Simulation summary

the oxidation of the Si–H bond in the silicon cluster model SiH2(SiH3)–H by peracetic acid in water (3 additional explicit water molecules, 1 M etchant, stepwise oxidation, alternative to the lowest pathway found) was studied in r2SCAN-D4/SMD//B3LYP-D4 (remark: this method missed its lab check), where its Gibbs energy barrier at 25 °C (largest rise from the reactants or any minimum reached first) equals 117.6 kJ/mol.

Within ωB97M-V/SMD//B3LYP-D4, the aqueous oxidation of the Si-Si bond of SiF-Si at a corner of a ten-atom cage cut from silicon and capped with H, as on a (111) face (a cluster model of silicon) by peracetic acid with HF (3 further explicit waters, etchant at 1 mol/L, its parts already together, multistep oxidation) (remark: this method missed its lab check) is found to have a Gibbs energy barrier at 25 °C (largest rise from the reactants or any minimum reached first) of 85.7 kJ/mol and a log10 of the Eyring rate per bond in s⁻¹ (25 °C, 1 mol/L of preassociated etchant) of -2.2.

water attack on the SiN_x model cluster Si(NH2)3-NH2 in the aqueous phase with rupture of the Si–N bond (1 extra explicit H2O, pure water, associative mechanism) was studied in ωB97M-V/SMD//B3LYP-D4 (remark: this method missed its lab check; ωB97M-V's Si-N barriers are far below those from measured etch rates), where its Gibbs energy barrier at 25 °C (largest rise from the reactants or any minimum reached first) equals 89.7 kJ/mol and its log10 of the Eyring rate per bond in s⁻¹ (25 °C, in pure water) equals -2.9.

the Si-N bond-breaking reaction in wet etching of silicon nitride (modeled as a Si(NHSiH3)F2-NHSiH3 cluster) by aqueous OH⁻ with N(CH3)4⁺ (extra explicit H2O: 3, etchant: 1 mol/L, preassociated, mechanism: associative, path: alternative to lowest found) was studied in ωB97M-V/SMD//B3LYP-D4 (remark: this method missed its lab check; the vibrations don't confirm a saddle; ωB97M-V's Si-N barriers are far below those from measured etch rates), where its Gibbs energy barrier at 25 °C (largest rise from the reactants or any minimum reached first) equals 54.1 kJ/mol.